First-principles data

Task: estimate the HSE06 on r2SCAN geometries result for a Zn atom (bonded to 4 O at 1.93 to 2.03 Å) in amorphous In-Zn-O with In:Zn = 1:5 (quenched structure 3, no defects) (remark: such values missed their lab check; a learned potential made the glass).
Answer: ⁶⁷Zn quadrupolar coupling constant C_Q 15.0 MHz

Q: What does HSE06 on r2SCAN geometries give for a Zn atom (bonded to 4 O; 2.90 Å from the defect) at an O vacancy (charge 0; the missing O was bonded to 2 In and 2 Zn; nearest metals In at 1.5 Å, In at 2.0 Å, Zn at 2.5 Å, Zn at 2.9 Å and Zn at 3.0 Å) in amorphous In-Zn oxide (In:Zn = 1:3) (remark: such values missed their lab check; a learned potential made the glass; includes a lasting rearrangement of the glass)?
A: The ⁶⁷Zn quadrupolar coupling constant C_Q is -17.2 MHz.

Q: What does r2SCAN meta-GGA give for a Zn atom (bonded to 4 O; 3.86 Å from the defect) at an O vacancy holding two H (charge 0; as two H on metals; the missing O was bonded to 3 Ga; nearest metals Ga at 1.9 Å, Ga at 2.1 Å, Ga at 2.6 Å, Ga at 3.0 Å and Ga at 3.4 Å) in amorphous Ga-Zn-O with Ga:Zn = 5:1 (remark: such values missed their lab check; a learned potential made the glass; the sign means little, as η is near 1)?
A: The ⁶⁷Zn quadrupolar coupling constant C_Q is -20.6 MHz and the quadrupole asymmetry parameter η is 0.94.

Task: estimate the HSE06 on r2SCAN geometries result for a Zn atom (bonded to 4 O; 3.86 Å from the defect) at an O vacancy (charge 0; the missing O was bonded to 2 In, 1 Ga and 1 Zn; nearest metals In at 2.3 Å, In at 2.4 Å, Zn at 2.5 Å, Ga at 3.0 Å and Zn at 3.2 Å) in In-Ga-Zn oxide (amorphous, 2:1:3 metal atomic ratio) (remark: such values missed their lab check; a learned potential made the glass).
Answer: ⁶⁷Zn quadrupolar coupling constant C_Q -25.8 MHz